DFT results

r2SCAN+rVV10 run on (101) surface of α-cristobalite SiO2 with 4.9 Q³ silanols/nm², band of the bend of OH bonded to Hf and Si (mixed with the Si-O stretch of O bonded to Hf and Si; 2 modes per cell) at the reacting site after the step O-HfCl3* + MeNH2 → O-HfCl2(NHMe)* + HCl (earlier: HfCl4 binds at O-H and loses Cl as HCl), 1.6 nm² per periodic cell (remark: such values missed their lab check in r2SCAN+rVV10; the product may have lower forms) finished: harmonic wavenumber (intensity-weighted mean) = 1035 cm-1, harmonic wavenumber with D in place of H = 982 cm-1